First-principles data

| Compound | System | Functional | Remark | Generalized coordinate change ΔQ, charge states +2/+1 [amu^½ Å] | ΔR_max between charge states +2 and +1 [Å] |
|---|---|---|---|---|---|
| silicon-I | Te_Si–As_Si complex, net spin 1 μB at charge +2 and 0 μB at charge +1 | HISS | it has rearranged away from the named sites; the pair isn't bound at some charges | 5.76 | 0.61 |